Simulation summary

formula & space group & system & theory & remark & result \\
\hline
tetragonal BaAl₄ & #139 & 2 GPa & WC & - & density of states within about 0.2 eV of the Fermi level 0.268 states/eV per atom \\
Cu2V2O7 & C2/m & - & PBE+U & doubtful & hole mass (harmonic mean over directions) 5.359 m_e \\